* the reaction CCCHCHCC* → CCHCHCC* + C* on Mo(321): optB88-vdW//rev-vdW-DF2 (remark: the same calculation in rev-vdW-DF2 missed its lab check) activation barrier from the adsorbed reactant 1.00 eV
* reaction Ru(EtCp)(dmpd)* → Ru(CH3C(CH)CHC(CH2)CH3)(EtCp)* + H* on Ru(0001) precovered with 7.5 O per nm², 1.59 nm² cell, dmpd: 2,4-dimethylpentadienyl: r2SCAN+rVV10//rev-vdW-DF2 (remark: the same calculation in rev-vdW-DF2 missed its lab check on clean surfaces' barriers) activation barrier from the adsorbed reactant 0.53 eV, energy of the transition state less that on the clean surface, both relative to the gas 0.32 eV
* reaction Mo((CH3)3CN)2(CH3NCH2)(N(CH3)2)* → Mo((CH3)3CN)2(N(CH3)2)* + CH3NCH2* on Si-terminated tetragonal MoSi2(112): r2SCAN+rVV10//rev-vdW-DF2 (remark: the same calculation in rev-vdW-DF2 missed its lab check) activation barrier from the adsorbed reactant 0.48 eV
* the reaction OSiO* → SiO* + O* on Rh(211): rev-vdW-DF2 (remark: this method missed its lab check) activation barrier from the adsorbed reactant 1.42 eV
* CH₂OH(ads) → CH₂(ads) + OH(ads) on Mo₃Si(110) with Si termination: r2SCAN+rVV10//rev-vdW-DF2 (remark: the same calculation in rev-vdW-DF2 missed its lab check) activation barrier from the adsorbed reactant 0.58 eV
* reaction HCl* → Cl* + H* on Si-terminated C54-TiSi2(111) precovered with 10.3 Cl per nm², slab cell with a surface area of 1.36 nm²: r2SCAN+rVV10//rev-vdW-DF2 (remark: the same calculation in rev-vdW-DF2 missed its lab check on clean surfaces' barriers; the surface itself rearranges; the layer rearranges into a lower form than its reference; an adsorbed state may be short-lived; the layer has a lower arrangement that the search missed; counts from the reactant's rearranged layer; may include a further rebuilding of the surface; the saddle is mainly another motion than the bond's breaking) activation barrier from the adsorbed reactant 0.68 eV, reverse activation barrier from the separately adsorbed products 1.55 eV
* elementary step SiHCH₃* + * → CH₃* + SiH* on Cu(111): rev-vdW-DF2 (remark: this method missed its lab check) activation barrier from the adsorbed reactant 1.20 eV
* CH₃C(CH)CH₃* → CH₃C(C)CH₃* + H* on Ir(111): rev-vdW-DF2 (remark: this method missed its lab check) activation barrier from the adsorbed reactant 0.02 eV